Sn<sub>2</sub>Ge<sub>5</sub>Se<sub>5</sub>Te<sub>2</sub> (space group #44) by PET-MAD-S 1.6 (machine-learned potential) → ΔE<sub>f</sub> -0.2 eV/atom
Lu<sub>6</sub>Al<sub>2</sub>N (space group #225) by r2SCAN → atomic volume 22 Å³ per atom
TiNiSi<sub>4</sub> (space group #12), neutral nickel antisite on the titanium site (Ni<sub>Ti</sub>), 36-atom simulation cell by HSE06 → D(E) averaged from about 0.4 eV below to about 0.4 eV above E<sub>F</sub> 0.260 states/eV per atom
HfCrS<sub>2</sub>Te<sub>2</sub> (space group #10) by rev-vdW-DF2 → ΔE<sub>f</sub> -0.8 eV/atom
HfZrTaS6, P substituting for S (next to 1 Hf and 2 Zr) in a sheet, 1 in 18 by r2SCAN (remark: doubtful) → D(E) averaged from about 0.4 eV below to about 0.4 eV above E<sub>F</sub> 0.305 states/eV per atom
HfTaNbC3 (space group P3m1), neutral Ta vacancy (site 1 of 2), 48-atom cell, from the pure elements by HSE06 (remark: doubtful: it includes the strain energy of another functional's geometry) → E<sub>form</sub> 6.3 eV
ordered PbS<sub>0.75</sub>Se<sub>0.25</sub> (space group #25), neutral selenium antisite on the sulfur site (Se<sub>S</sub>) (site 1 of 2), 32-atom simulation cell by r²SCAN+rVV10 → calculated max. energy gap near E<sub>F</sub> 0.658 eV, calculated energy of the lowest unoccupied state relative to the highest occupied state 0.658 eV
PtNi<sub>3</sub>Ge<sub>2</sub> (space group #99), gallium on the germanium site (Ga<sub>Ge</sub>) (next to 5 Ni and 4 Pt), substitution level 1/8 by PBEsol → substitution energy E<sub>sub</sub> -0.2 eV
Li2AlGaSeTe3 (space group P1) by HSE06 → calculated VBM–CBM gap 2.7 eV
Cu2HfS2Se (space group C2/m), (001) surface, 13.3 Å film by HSE06 → surface formation energy 0.3 J/m^2
Rh<sub>4</sub>NiSi<sub>2</sub> (space group #166) by HSE06 → calculated VBM–CBM gap 0.0 eV
K2S3 (space group Cmc21), (100) surface, 7.2 Å film by HSE06 → surface formation energy 0.2 J/m^2
KYTe<sub>2</sub> (space group #166) by MACE-MPA-0 (machine-learned potential) → atomic volume 36 Å³ per atom
pyrite-type GeN<sub>2</sub> (space group #205), rhodium on the germanium site (Rh<sub>Ge</sub>), substitution level 1/16 by PBEsol (remark: doubtful: the moment doesn't fit the electron count, so bands are partly filled on this k-mesh) → total spin magnetic moment of the cell 0.601 Bohr magnetons, largest local spin magnetic moment μ<sub>spin</sub> 0.176 Bohr magnetons
YRu4Sn6 (space group I-42m), Si substituting for Sn (site 1 of 2), 1 in 18 by r²SCAN+D3(BJ) → substitution energy E<sub>sub</sub> -0.2 eV
PdNi<sub>3</sub> (space group #123) by PBEsol → bulk modulus 217 GPa
MoIr<sub>3</sub> (space group #194) by LDA (remark: doubtful: it includes the strain energy of another functional's geometry) → ΔE<sub>f</sub> -0.4 eV/atom
Sc<sub>6</sub>SiAs<sub>2</sub>Se<sub>3</sub> (space group #12) by BEEF-vdW → D(E) averaged from about 0.4 eV below to about 0.4 eV above E<sub>F</sub> 0.362 states/eV per atom
Ti2Si (space group I4/mcm) by SCAN+rVV10 (remark: doubtful: it includes the strain energy of another functional's geometry) → ΔE<sub>f</sub> -0.7 eV/atom
La<sub>2</sub>Pd<sub>6</sub>Zn(10-10) slab (space group #164), 9.9 Å thick by r2SCAN → average nearest-neighbor distance 2.591 angstrom, separation of the film's two opposite outermost atomic planes 8.132 angstrom, minimum distance between any two atoms 2.477 angstrom
Hf2TiS4Se2 (space group C2/m), sheet, 2 layers by LDA → E<sub>vac</sub> − E<sub>CBM</sub> 5.6 eV
SrCu<sub>2</sub>Sn<sub>2</sub> (space group #2) by MVS → D(E) averaged from about 0.4 eV below to about 0.4 eV above E<sub>F</sub> 0.351 states/eV per atom
RbNaTlBi (space group #160) by PBEsol → hole effective mass (harmonic mean over directions) 0.369 mₑ, Hill-averaged shear modulus G<sub>H</sub> 7.78 GPa, Young's modulus E in the Hill approximation 19.73 GPa, C<sub>11</sub> 31.14 GPa, C<sub>12</sub> 14.62 GPa
TaRu<sub>3</sub>Si<sub>2</sub> (space group #123), neutral carbon at an interstitial site (C<sub>i</sub>), 24-atom cell, chemical potentials of the pure elements by HSE06 (remark: doubtful: it includes the strain energy of another functional's geometry) → E<sub>form</sub> -0.9 eV
magnesium tetraboride (MgB<sub>4</sub>) (space group #62), arsenic on the boron site (As<sub>B</sub>) (6-fold site), substitution level 1/32 by HSE06 → calculated energy of the lowest unoccupied state relative to the highest occupied state 0.000 eV
YSO (space group #64), neutral copper at an interstitial site (Cu<sub>i</sub>), 36-atom cell, chemical potentials of the pure elements by r2SCAN → E<sub>form</sub> 3.4 eV
LaPd8In2 (space group P-1), (010) surface, 6.2 Å film by AM05 (remark: doubtful) → D(E) averaged from about 0.2 eV below to about 0.2 eV above E<sub>F</sub> 0.353 states/eV per atom
YCu2Zn3 (space group P6/mmm), Gd substituting for Y, 1 in 6 by PBEsol → substitution energy E<sub>sub</sub> 0.1 eV
ordered AlP<sub>0.8</sub>Sb<sub>0.2</sub>(0 1 0) slab (space group #8), 4.0 Å thick by HSE06 → E<sub>vac</sub> − E<sub>CBM</sub> 3.5 eV
LaRuIn(10-10) slab (space group #189), 12.9 Å thick by PBEsol → surface formation energy 1.1 J/m^2
YInI<sub>6</sub> (space group #5), 2D form, N = 2 layers by HISS → E<sub>vac</sub> − E<sub>VBM</sub> 7.5 eV
RbMgBi (space group P4/nmm), (100) surface, 12.4 Å film by HSE06 → calculated VBM–CBM gap 0.8 eV